Task: estimate the r2SCAN+D3(BJ) result for bismuth monoiodide (BiI) (space group No. 221).
Answer: average Fermi velocity 8.360 10⁵ m/s

Q: What does DFT-PBE give for Heusler FeCo2Ge (space group Fm-3m)?
A: The average Fermi velocity is 2.832 10⁵ m/s and the largest atomic spin magnetic moment is 2.806 μB.

Q: What does AM05 give for Li₂InSn intermetallic (space group No. 225) (remark: doubtful)?
A: The average Fermi velocity is 11.23 10⁵ m/s.

Task: estimate the WC result for AuAg (space group Pm-3m) (remark: doubtful).
Answer: average Fermi velocity 11.21 10⁵ m/s

Q: What does DFT (LDA) give for InGa (space group Pm-3m) (remark: doubtful)?
A: The average Fermi velocity is 14.76 10⁵ m/s.

Task: estimate the DFT (LDA) result for alpha-Zr (space group P63/mmc) (at 2 GPa) (remark: doubtful).
Answer: average Fermi velocity 3.580 10⁵ m/s

Task: estimate the DFT-PBE result for CuGa (space group P4/mmm) (remark: doubtful).
Answer: average Fermi velocity 10.29 10⁵ m/s

Task: estimate the DFT-PBEsol result for B1 cadmium selenide (+3.6% uniaxial strain along [111], other dimensions held).
Answer: average Fermi velocity 4.278 10⁵ m/s, strain energy per atom 9.011 meV/atom and σ (uniaxial, tension positive) 3.465 GPa